{"formula": "beta-Ga2O3", "case": "sodium dopant on a gallium site, gallium site having 6 oxygen neighbours, mean distance 2.00 Å, excess of spin-up over spin-down worth 1 μB at charge +1 and 0 μB at charge 0", "xc": "r2SCAN meta-GGA", "remark": "the spin is unsure; from an extrapolated curve; such barriers missed their lab check, and real ones can be far lower", "activation barrier for capture of an electron at charge +1, Marcus model [eV]": 2.28}
{"formula": "unfunctionalized GaN(10-10)", "case": "ordered monolayer of the carboxylic acid C12H22O2 (R-COOH → RCOO* + H*, R = undec-10-enyl, H* on a surface anion), 2.43 × 10¹⁴ molecules/cm², 2 per cell", "xc": "BEEF-vdW on rev-vdW-DF2 geometries", "remark": "not checked against measurements", "average reaction energy per adsorbate (uncoated surface and gas as reference, negative = favourable) [eV]": -3.86}
{"formula": "gas-phase formation of SiCl(CH3)(OH)2 and CH4 from SiCl(CH3)2(OH) and H2O by protonolysis", "xc": "PBE0-D3(BJ)//ωB97X-D3(BJ)", "remark": "the same calculation in ωB97M-V missed its lab check on activation energies", "Δ‡H at 298 K (singlet PES, referenced to separated reactants) [kJ mol⁻¹]": 151.0}
{"formula": "Zn on Hf's site near the interface of amorphous HfO2 on amorphous In3GaZn2O8", "case": "5.4 Å into the amorphous HfO2 from interface 1, at a site bonded to 6 O", "xc": "HISS", "remark": "one site in one model; a metastable level in HSE06; the same calculation in HSE06 missed its lab check", "defect level (-1/-2) above EV of a-In3GaZn2O8 [eV]": 1.23}
{"formula": "amorphous In-Ga oxide (In:Ga = 3:1)", "case": "O atom (bonded to 4 In; 3.72 Å from the defect) at interstitial H (charge +1; as a hydroxyl; nearest metals In at 2.4 Å, In at 2.6 Å, Ga at 2.8 Å, In at 2.8 Å and In at 3.0 Å)", "xc": "LAK on r2SCAN geometries", "remark": "such values missed their lab check; a learned potential made the glass; includes a lasting rearrangement of the glass; the sign means little, as η is near 1", "¹⁷O quadrupolar coupling constant C_Q [MHz]": -1.71}
{"formula": "polar orthorhombic (Pca21) Hf0.5Zr0.5O2", "case": "(011) film at -2% biaxial strain, one quasi-random Hf16Zr16O64 cell, uniform polarization reversal with the polar and spacer layers swapping roles", "xc": "HSE06 on r2SCAN+rVV10 geometries", "computed Eg (at the transition state) [eV]": 5.94}
{"formula": "lone vanadium atom on a free-standing one-layer 1T-ZrS2 membrane with two S vacancies, one in each face and as near each other as possible", "case": "as-landed position, N_sheet = 46 with PBC", "xc": "r2SCAN+rVV10", "HOMO level, with the atom-side vacuum level as zero [eV]": -5.24, "energy of the lowest unoccupied state referenced to the atom-side vacuum level [eV]": -4.99}
{"formula": "an extra Ir atom in amorphous MgSiO3", "case": "charge 0, mean over cells", "xc": "r2SCAN meta-GGA", "remark": "a learned potential made the glass", "Bader charge of Ir at the transition state of migration [e]": -0.23, "saddle-point net spin moment for migration [Bohr magnetons]": 1, "nearest-neighbour distance of Ir at the migration saddle point [angstrom]": 2.03, "strain energy of the glass at the transition state of migration [eV]": 2.10}